Calculated properties

Al2NiSc6 [P-62m]
functional: r²SCAN
site moments (Ni): 0.12 μB
site moments (Al): -0.07 μB

Ir2PdTa [P4/mmm]
functional: r²SCAN
interband ε2 (0.5 eV): 21
interband ε2 (0.75 eV): 29
interband ε2 (1 eV): 34
interband ε2 (1.25 eV): 30
interband ε2 (1.5 eV): 27
interband ε2 (2 eV): 32

AlMg3Sb3 [Pnma]
functional: r²SCAN
calculated least direct gap: 0.30 eV
calculated band gap with spin-orbit coupling: 0.16 eV

FeMoNbV [F-43m]
functional: r²SCAN
energy of formation: -0.01 eV per atom

AgBHf [P-3m1]
functional: r²SCAN
states at Fermi level with spin-orbit coupling: 0.35 per eV per atom

Rb4CdSb2 [R-3m]
functional: r2SCAN+rVV10
energy above hull: 0.0 meV/atom
cohesive energy: 1.99 eV/atom
density: 3.40 g/cm³
formation energy with spin-orbit coupling: -0.526 eV/atom

CaPaAsO2 [I4mm]
functional: r²SCAN
volume: 17.6 Å³ per atom

AlPSi [R3m]
functional: r2SCAN shifted to the HSE06 gap
refractive index at 589 nm (across c): 3.25
refractive index at 589 nm (along c): 3.32

BeF6PrRb [P2_1/m]
functional: r²SCAN
electron density of states mass: 0.83 m_e
effective density of conduction states at 300 K: 1.9e+19 per cm³
distance to the next conduction band: 0.19 eV
hole mass: 14 m_e
hole density of states mass: 9.5 m_e
effective density of valence states at 300 K: 7.4e+20 per cm³

Li2AuVO2 [P-3m1]
functional: r²SCAN
energy of formation: -1.84 eV per atom

CaCo2Si [R-3m]
functional: r²SCAN
electrons per atom (filled shells, Co 3d): 7.9
band centre from the Fermi level (filled shells, Co 3d): -2.61 eV
electrons per atom (filled shells, Si 3p): 3.6
band centre from the Fermi level (filled shells, Si 3p): -3.50 eV

C16H16N4OS [P-1]
functional: r2SCAN+rVV10
distance to the next valence band: 0.01 eV

AgBaCeSe3 [Cmcm]
functional: r2SCAN+rVV10
electron mass (along a): 0.93 m_e
electron mass (along b): 1.2 m_e
electron mass (along c): 2.1 m_e

inverse spinel Al2NiO4 [P4_122]
functional: r2SCAN+U
net moment: 0.00 μB per atom

V4AlC2As [P-6m2]
functional: r²SCAN
unscreened plasma energy of free electrons: 3.19 eV
least unscreened plasma energy over polarisations: 1.43 eV
lowest plasmon: 22.02 eV
sunlight absorbed by an opaque piece: 45 %
daylight through a 10 nm film: 24 %
width of hyperbolic range: 0.01 eV

GeP4Rb2Zn3 [C222]
functional: r2SCAN+SOC
valence spin splitting: 0.00 meV
conduction spin splitting: 0.00 meV

CeF6Mo [P312]
functional: r2SCAN+U
mean electron mass: 35.00 electron masses

CaCuScTeSe2 [Cmcm]
functional: r2SCAN shifted to the HSE06 gap
refractive index at 589 nm (along a): 3.33
refractive index at 589 nm (along b): 3.14
refractive index at 589 nm (along c): 3.94

AuCu4Nd [F-43m]
functional: r²SCAN
states at the Fermi level: 0.40 per eV per atom

Ba5In2Sb6 [Pbam]
functional: r2SCAN+rVV10
hole mass (along c): 0.18 m_e
hole mass (along b): 0.67 m_e
hole mass (along a): 3.9 m_e

In6SnSr [Cmmm]
functional: r²SCAN
plasma frequency: 6.19 eV
rms Fermi velocity: 9.56 ×10⁵ m/s
resistivity times mean free path: 13.1 ×10⁻¹⁶ Ω m²
lowest plasma frequency: 5.94 eV
highest plasma frequency: 6.61 eV
resistivity times mean free path along best axis: 11.2 ×10⁻¹⁶ Ω m²

Cl6CrKV [P-31c]
functional: r2SCAN+U+rVV10
energy above hull: 12 meV/atom
density: 2.53 g/cm³

H2IRbSe [Pmma]
functional: r2SCAN+rVV10
electron mass (along c): 0.36 m_e
electron mass (along a): 0.42 m_e
electron mass (along b): 0.46 m_e

PdSiSe [Pca21]
functional: HSE
calculated band gap: 0.40 eV